When the monoclinic S6Sn5 (110) surface [C2/m] (film 11.8 angstroms in thickness) is calculated with DFT (PBEsol) (remark: doubtful: the cells may differ in a second way, such as a distortion that only some of them made, so their differences needn't come from the stated change), the ionization potential is 4.91 eV. When monoclinic Hf2KLaO6 [C2/m] is calculated with hybrid DFT (HSE06), the calculated energy gap is 5.24 eV. We ran WC on a gold-on-cobalt substitution (Au_{Co}) in cubic Co4FeTi [F-43m] (1/16 substitution) (remark: doubtful) and found that its D(E) averaged from about 0.4 eV below to about 0.4 eV above E_F is 1.225 states/eV per atom, its spin polarisation in the vicinity of the Fermi level is -56.71 %, its total spin magnetic moment of the cell is 27.48 μB and its highest spin moment of any atom is 2.791 μB. When an yttrium-on-scandium substitution (Y_{Sc}) in cubic AlIrSc2 [Fm-3m] (1/16 substitution) is calculated with HSE12s, the D(E) averaged from about 0.4 eV below to about 0.4 eV above E_F is 0.293 states/eV per atom. When a cadmium-on-indium substitution (Cd_{In}) (7-fold site) in rhombohedral In4Pt3 [R-3m] (1/16 substitution) is calculated with DFT (r2SCAN), the D(E) averaged from about 0.4 eV below to about 0.4 eV above E_F is 0.389 states/eV per atom. We ran hybrid DFT (HSE06) on hexagonal MoRu7 [P-6m2] and found that its D(E) averaged from about 0.2 eV below to about 0.2 eV above E_F is 0.694 states/eV per atom. We ran rVV10 on a sheet of orthorhombic SeSi [Cmc2_1] (3-layer) and found that its conduction-band effective mass is 0.34 m₀. We ran rev-vdW-DF2 on a sheet of LuInI6 [C2] (2 layers) and found that its ionization potential is 6.46 eV. We ran hybrid DFT (HSE06) on the neutral cadmium vacancy (V_{Cd}) (site 2 of 3) in tetragonal Cd2HgTe3 [P-4m2] (24-site supercell) (remark: doubtful: the moment doesn't fit the electron count, so bands are partly filled on this k-mesh) and found that its calculated widest gap in the density of states around E_F is 0.774 eV, its calculated ε(lowest unoccupied) − ε(highest occupied) is 0.000 eV, its total spin magnetic moment of the cell is 0.750 μB and its highest spin moment of any atom is 0.135 μB. When a (001) film of Ta2W (about 10 Å thick, with V for the outermost Ta) is calculated with DFT (PBEsol), the mean nearest-neighbor separation is 2.674 Å, the thickness d from the bottommost to the topmost atom is 7.526 Å and the separation between a replacement atom and the closest atom in the rest of the thin film is 2.616 Å. When the (110) surface of MgZn3O4 [Cmcm] (11.0 Å film) is calculated with DFT-LDA, the ionization potential is 5.72 eV. We ran r2SCAN-L on a neutral La-on-Mg antisite (next to 4 Ca and 4 La) in Ca3Mg4La [P4/mmm] (32-atom cell) and found that its D(E) averaged from about 0.4 eV below to about 0.4 eV above E_F is 0.943 states/eV per atom. When a platinum-on-tungsten substitution (Pt_{W}) in monoclinic BW [C2/c] (1/14 substitution) is calculated with DFT (PBEsol), the energy of substitution is 1.90 eV. We ran BEEF-vdW on rhombohedral Ni3Pt [R-3m] (remark: doubtful: it includes the strain energy of another functional's geometry) and found that its ΔE_f is 0.05 eV/atom. When the neutral germanium vacancy (V_{Ge}) (site 6 of 10) in monoclinic CGe10Si5 [Pm] (64-site supercell, all Δμ = 0 relative to the elemental phases) is calculated with PET-MAD-S 1.6 (machine-learned potential), the formation energy E_f is 2.28 eV. When Br substituting for Se (site 3 of 5) in Ge8SSe7 [Pm] (1 in 14) is calculated with DFT (r2SCAN) (remark: doubtful: it includes the strain energy of another functional's geometry), the energy of substitution is 0.81 eV.